DFT results

According to r2SCAN meta-GGA, a neutral Nb-on-In antisite in NbIn in I4/mmm (24-atom cell) has a mean outward shift of the defect site's first shell of neighbours of -0.069 Å and a largest shift of a host atom of 0.242 Å.
According to HSE06 hybrid DFT, Ti substituting for Sc in ScNi2Ag in P4/mmm (1 in 8) (remark: doubtful: it includes the strain energy of another functional's geometry) has a substitution energy of 1.27 eV.